Computed values

With HSE06 ΔSCF on r²SCAN+rVV10 geometries, we obtain for a Mo atom (bonded to 2 O and 2 Cl, and to 2 C of the surface) of intact adsorbed MoO2Cl2 on hydrogen-free diamond(100) (2×1) symmetric-dimer surface (coverage 0.99 per nm²) (remark: not checked against measurements; partly dissociated, with a bond stretched by over 18%; less sure, as electrons probably drifted into a level that the hole pulls down; less sure for a transition metal in a compound) a core-level Mo 3d5/2 binding-energy shift (relative to Mo bonded to 2 O and 2 Cl in gaseous MoO2Cl2) of -3.33 eV.

Calculations on a Mo atom (in Cl4Mo; bonded to 4 Cl, and to 2 Au of the surface) of the adsorbed product of the step MoCl5 → MoCl4* + Cl* on clean (111) surface of gold (coverage 0.86 per nm²) with PBEsol ΔSCF on r²SCAN+rVV10 geometries (remark: not checked against measurements; the real surface's full reconstruction is left out; the product may have lower forms; about the mean of a spin-split line; less sure for a transition metal in a compound) yield a core-level Mo 3d5/2 binding-energy shift (relative to Mo bonded to 6 C in gaseous hexacarbonylmolybdenum, after adding the adsorbate-free surface's work function) of -1.02 eV.